[HISS] Rb2AsOF5 (I4mm), +0.5% biaxial strain in the (110) plane: calculated minimum vertical band gap = 6.519 eV
[DFT-r2SCAN] Ga5AlP6 (P31m): density = 3.825 g/cm³, avg. NN distance rNN = 2.360 Å, unit-cell parameter a = 6.662 Å, unit-cell parameter c = 6.341 Å, mean P-site bond distance (CN = 4) = 2.363 Å